First-principles data

- Er₂Sn₂SiTe in Cmcm: r2SCAN V/N 25.0 A^3/atom
- NaZr₆C₂ in P3̄m1: r2SCAN (remark: the magnetic order is undecided) magnetic moment 0.05 Bohr magnetons per atom
- Li2TeO4 in P4122: r2SCAN density ρ 4.52 g cm⁻³, formation energy ΔEcp relative to the most competing phases -51 meV/atom, atomization energy per atom 4.08 eV/atom [experimental value: density = 4.48 g/cm³ (tetragonal, distorted inverse spinel, measured density)]
- Tl2In2SiS6 in I4/mcm: HSE06 theoretical electronic band gap 2.52 eV
- PbTb₂I₂ in P3̄m1: r2SCAN+rVV10 V/N 35.6 A^3/atom
- Cd₆Te₅S(112̄1) in P3m1: r2SCAN+rVV10 surface formation energy 0.42 J/m^2
- (CO₂)₂(SO₃) in C2, (103̄) slab: r2SCAN+rVV10 surface formation energy 0.12 J/m^2
- Ba₄Sr₄Ca₄H₅F₁₉(022̄1) in P3m1: r2SCAN surface formation energy 0.33 J/m^2